DFT results

Compound  Symmetry  System  Theory  Remark  Result
O$_4$SnZn$_2$  P4$_1$22, No. 91  interstitial gold (Au$_{\mathrm{i}}$), Δμ$_i$ = 0 for all elements, relative to the elemental phases  rev-vdW-DF2 with HSE06 band edges  a lower state may be missing; not checked against measurements  formation energy with the Fermi level at midgap 3.27 eV; preferred defect charge q with the electron chemical potential at mid-gap 1 e
amorphous In-Ga mixed oxide with a molar In-to-Ga ratio of 2:1  -  In atom (with a share of the trapped electrons; neighbours O at 2.07, 2.17, 2.21 and 2.59 Å; nearest metal In at 2.76 Å; 4.67 Å from the defect) at interstitial H (charge -1; as a hydroxyl; nearest metals Ga at 2.5 Å, In at 2.5 Å, In at 2.9 Å, In at 2.9 Å and Ga at 2.9 Å)  DFT (r2SCAN)  not checked against measurements; a learned potential made the glass; metals trap two of the electrons, and in HSE06 such forms are almost never as stable as charge +1; includes a lasting rearrangement of the glass; without the cell's charged background, about 0.2 eV higher per unit of positive charge; with the core hole its sign may differ  initial-state In 1s core-level shift (CLS) from the mean In binding energy in the defect-free film 0.19 eV; In 1s binding energy shift without final-state effects, relative to the same atom in the absence of the defect -0.01 eV
FePt  P4/mmm, No. 123  mode I cleavage on (001), Strukturbericht L1_0, initial layer spacing d = 1.86 Å across the cut, half-crystals ending in Fe and Pt respectively  DFT (PBEsol)  -  energy per unit area to pull the two half-crystals rigidly apart by 1.4 Å 3.806 J m-2; energy per unit area to pull the two half-crystals rigidly apart by 1.9 Å 4.557 J m-2; energy per unit area to pull the two half-crystals rigidly apart by 2.6 Å 5.031 J m-2; energy per unit area to pull the two half-crystals rigidly apart by 3.6 Å 5.211 J m-2; unrelaxed cleavage energy at full separation 5.253 J m-2
wurtzite AlN  P6$_3$mc, No. 186  aluminum-site yttrium (Y$_{\mathrm{Al}}$), charge +1, spin 1/2, about Cs symmetry, nucleus: Al with 4 N at 1.85 to 1.96 Å, 1.96 Å from the atom with the most spin  DD-PBE0 on HSE06 geometries  -  ²⁷Al quadrupolar coupling constant 11.4 MHz; local spin population from Voronoi analysis -0.002 electrons